Simulation summary

PuPt2In7 (space group I4/mmm) was studied in r²SCAN, where its nearest neighbours (Pt–In) equals 2.76 Å and its nearest neighbours (Pu–In) equals 3.20 Å.
Ag2SeBr8 (space group P-1) was studied in r2SCAN+rVV10, where its mean electron effective mass equals 0.78 m_e.
LaGa2Al (space group Ama2) was studied in r²SCAN, where its states at the Fermi level equals 0.31 per eV per atom.
YNiZn4 (space group P-6m2) was studied in r²SCAN, where its plasma frequency equals 4.71 eV, its rms Fermi velocity equals 5.05 ×10⁵ m/s, its resistivity times mean free path equals 12.2 ×10⁻¹⁶ Ω m², its lowest plasma frequency equals 4.33 eV, its highest plasma frequency equals 5.39 eV and its resistivity times mean free path along best axis equals 10.0 ×10⁻¹⁶ Ω m².